DFT results

Compound; Space group; System; Theory; Unit-cell edge length a [Å]; avg. dopant–NN distance (8 neighbors) [Å]; ΔV/V (per-atom volumes) [%]
AlCuNiZr; F-43m, #216; gold at the copper position (AuCu), 1 out of 8; DFT-PBEsol; 6.140; 2.725; 1.505